CaPtCuGa2 [P4/nmm], (100) face, 8.5 Å film by r²SCAN → average nearest-neighbour interatomic distance 2.548 Å, film thickness (nucleus to nucleus) 7.045 Å, shortest interatomic distance 2.412 Å
BaMnRuP2 [I-4m2], (100) face, 7.8 Å film by GGA-PBEsol → E_surf 1.48 J m-2